First-principles data

We ran r²SCAN on Ca<sub>2</sub>AlSi<sub>2</sub> in No. 71 and found that its Ca 3d partial density of states at the Fermi level per eV per Ca atom is 0.36, its Al 3p partial density of states at the Fermi level per eV per Al atom is 0.25 and its Si 3p partial density of states at the Fermi level per eV per Si atom is 0.25.
We ran r²SCAN on SrRuSn<sub>4</sub> in No. 140 and found that its Sr 4d partial density of states at the Fermi level per eV per Sr atom is 0.33, its Ru 4d partial density of states at the Fermi level per eV per Ru atom is 0.66, its Sn 5s partial density of states at the Fermi level per eV per Sn atom is 0.035 and its Sn 5p partial density of states at the Fermi level per eV per Sn atom is 0.21.
When TiSe in No. 62 is calculated with r²SCAN, the Ti 3d partial density of states at the Fermi level per eV per Ti atom is 0.45 and the Se 4p partial density of states at the Fermi level per eV per Se atom is 0.043.
When MgNb<sub>2</sub>Ni<sub>9</sub> in No. 123 is calculated with r²SCAN, the Nb 4d partial density of states at the Fermi level per eV per Nb atom is 0.45 and the Ni 3d partial density of states at the Fermi level per eV per Ni atom is 0.12.
When Nb<sub>2</sub>Se<sub>3</sub> in No. 12 is calculated with r²SCAN, the Nb 4d partial density of states at the Fermi level per eV per Nb atom is 0.70 and the Se 4p partial density of states at the Fermi level per eV per Se atom is 0.13.
We ran r²SCAN on Y<sub>2</sub>Pt<sub>4</sub>GaGe<sub>3</sub> in No. 115 and found that its Y 4d partial density of states at the Fermi level per eV per Y atom is 0.71, its Pt 5d partial density of states at the Fermi level per eV per Pt atom is 0.38, its Ga 4s partial density of states at the Fermi level per eV per Ga atom is 0.036, its Ga 4p partial density of states at the Fermi level per eV per Ga atom is 0.34, its Ge 4s partial density of states at the Fermi level per eV per Ge atom is 0.031 and its Ge 4p partial density of states at the Fermi level per eV per Ge atom is 0.37.
When Sr3LaNi2O8 in Amm2 is calculated with r2SCAN+U, the Sr 4d partial density of states at the Fermi level per eV per Sr atom is 0.005, the La 5d partial density of states at the Fermi level per eV per La atom is 0.006, the La 4f partial density of states at the Fermi level per eV per La atom is 0.002, the Ni 3d partial density of states at the Fermi level per eV per Ni atom is 0.11 and the O 2p partial density of states at the Fermi level per eV per O atom is 0.086.
When La<sub>3</sub>Ni<sub>2</sub>Rh<sub>4</sub> in No. 2 is calculated with r²SCAN, the La 5d partial density of states at the Fermi level per eV per La atom is 0.37, the La 4f partial density of states at the Fermi level per eV per La atom is 0.052, the Ni 3d partial density of states at the Fermi level per eV per Ni atom is 0.70 and the Rh 4d partial density of states at the Fermi level per eV per Rh atom is 0.50.